DFT results

When the reaction MoCl5 → MoCl4* + Cl* at a full inhibitor layer of CF3C2H4SH (bound by CF3C2H4SH → C3H4SF3* + ½ H2; 5.6 per nm²) on bare TiN(100) (1.78 nm² cell, gas at 10 Pa) is calculated with transition-state theory on rev-vdW-DF2//r2SCAN+rVV10 (remark: not checked against measurements; from a constrained structure, not a true saddle; the final products' energy is unknown; the top may be a constrained point on the way into the layer; with estimated vibrations), the log10 of the net turnover frequency in s⁻¹ at 250 °C, neglecting competing reactions is -50.7, the log10 of the net turnover frequency in s⁻¹ at 400 °C, neglecting competing reactions is -39.8 and the log10 of the net turnover frequency in s⁻¹ at 550 °C, neglecting competing reactions is -32.9.
When tetrakis(dimethylamido)hafnium adsorbed on a full inhibitor layer of (3-aminopropyl)triethoxysilane (bound by APTES + H* → SiC7H18NO2* + C2H6O; 1.7 per nm²), less one molecule per cell, on non-crystalline HfO2 with 6.7 surface OH groups per square nanometer (1.19 nm² periodic slab model) is calculated with rev-vdW-DF2//r2SCAN+rVV10 (remark: not checked against measurements; one patch of a glass that a learned potential made; the reference layer relaxed to a lower form), the adsorption energy of the intact molecule, negative when bound is -1.20 eV.
When the reaction Si(OH)(OtBu)3 → Si(OtBu)3* + OH* (Si(OH)(OtBu)3 = tris(tert-butoxy)(hydroxy)silane) at a full inhibitor layer of (dimethylamino)trimethylsilane (bound by SiMe3(NMe2) → SiC5H14N* + ½ H2; 2.0 per nm²), less one molecule per cell, on bare W(110) (1.48 nm² cell) is calculated with r2SCAN+rVV10, the reacting Si···O separation at the transition state is 2.09 Å, the reacting Si···W separation at the transition state is 2.91 Å and the reacting O···W separation at the transition state is 2.19 Å.
When the reaction Ru(EtCp)2 → Ru(EtCp)* + EtCp* (Ru(EtCp)2 = bis(ethylcyclopentadienyl)ruthenium) on Cu(110) (clean surface) (1.08 nm² periodic slab model) is calculated with r2SCAN+rVV10 (remark: this method missed its lab check on barriers; crowded by its periodic images; the saddle covers only part of the step), the barrier height measured from the adsorbed state is 1.02 eV.
When the reaction Ru(EtCp)2 → C14H17Ru* + H* (by C-H scission; Ru(EtCp)2 = bis(ethylcyclopentadienyl)ruthenium) at a full inhibitor layer of 1-octanethiol (bound by OctSH → C8H17S* + ½ H2; 5.7 per nm²), less one molecule per cell, on Ru(0001) (clean surface) (1.57 nm² periodic slab model) is calculated with r2SCAN+rVV10 (remark: not checked against measurements; an unconfirmed saddle; the reference layer relaxed to a lower form), the transition-state energy referenced to the reactants at infinite separation is 1.17 eV, the barrier height measured from the adsorbed state is 1.72 eV and the shift of the transition-state energy by the inhibitor, inhibited less uninhibited surface, each at its best site is 3.46 eV.
We ran transition-state theory on ωB97M-V//r2SCAN+rVV10 on the reaction Cl* + MoOCl4 → MoOCl5* (bound by one of its O in the place of that Cl) on α-cristobalite SiO2(101) surface with 4.9 Cl atoms per nm² (1.63 nm² surface unit cell, gas-phase pressure of 10 Pa) (remark: r2SCAN+rVV10 missed its lab check on sticking probabilities; with estimated vibrations) and found that its Arrhenius activation energy referenced to the adsorbed state at 250 °C is 1.68 eV, its log10 of the rate constant from the adsorbed state in s⁻¹ at 250 °C is -4.8, its decadic logarithm of the reverse reaction rate constant, k in s⁻¹, at 250 °C is 3.8 and its log₁₀ of the forward reaction rate per surface site (s⁻¹) at 250 °C, back reaction ignored is -13.2.